The etch step (*O)GeF3 + HCl(g) → *OH + GeClF3(g) (HCl breaking the last Ge-O back bond; once the site has reacted with 2 HF; Ge in place of the reacting Si atom; the site also has a dative bond to *OH) on OH-terminated SiO2(101) (α-cristobalite, single silanols, 4.9 OH nm⁻²) (in-plane cell area of 1.63 nm²) was studied in transition-state theory on HSE06-D3(BJ)//r²SCAN+rVV10 (remark: r2SCAN+rVV10 missed its lab check on barriers), where its log10 of the reaction rate per free site in s⁻¹ from the gas phase at 1 Torr and 25 °C equals -8.6, its log10 of the reaction rate per free site in s⁻¹ from the gas phase at 1 Torr and 250 °C equals -3.9, its log10 of the reaction rate per free site in s⁻¹ from the gas phase at 1 Torr and 600 °C equals -1.2, its log10 of the rate constant in s⁻¹ for passage from the adsorbed state through the TS at 25 °C equals -5.2, its log10 of the rate constant in s⁻¹ for passage from the adsorbed state through the TS at 250 °C equals 2.2 and its log10 of the rate constant in s⁻¹ for passage from the adsorbed state through the TS at 600 °C equals 6.1.
The etch step (*Si)2(*SiH)SiF + HCl(g) → (*Si)2SiClF + *SiH2 (HCl breaking the Si-Si dimer bond) on mono-H-terminated Si(100)-(2×1) (one H bonded to each dimer atom) (cell area 1.18 nm²) was studied in transition-state theory on rev-vdW-DF2//r²SCAN+rVV10 (remark: r2SCAN+rVV10 missed its lab check on barriers), where its log10 of the reaction rate per free site (s⁻¹) from the gas at 1 Torr and 25 °C equals -14.1, its log10 of the reaction rate per free site (s⁻¹) from the gas at 1 Torr and 250 °C equals -6.7, its log10 of the reaction rate per free site (s⁻¹) from the gas at 1 Torr and 600 °C equals -2.7, its lg(k/s⁻¹) at 25 °C, reactant already adsorbed equals -7.9 and its lg(k/s⁻¹) at 250 °C, reactant already adsorbed equals 0.7.
The etch step (*Ge)(*GeF)(*Si)SiF + HF(g) → (*Ge)(*GeF)SiF2 + *SiH (HF breaking the Si-Si back bond) on (100) surface of Si0.5Ge0.5 in the 2×1 reconstruction with one F at each end of every dimer (Si site, nearest neighbors before the step: F 1.59 Å, Si 2.35 Å, Ge 2.39 Å, Ge 2.47 Å, bond broken: 2.35 Å, cell area: 1.22 nm²) was studied in transition-state theory on RPBE//r²SCAN+rVV10 (remark: r2SCAN+rVV10 missed its lab check on barriers; one random arrangement of the alloy), where its log10 of the reaction rate per free site in s⁻¹ from the gas phase at 1 Torr and 25 °C equals -21.6, its log10 of the reaction rate per free site in s⁻¹ from the gas phase at 1 Torr and 250 °C equals -11.1 and its log10 of the reaction rate per free site in s⁻¹ from the gas phase at 1 Torr and 600 °C equals -5.5.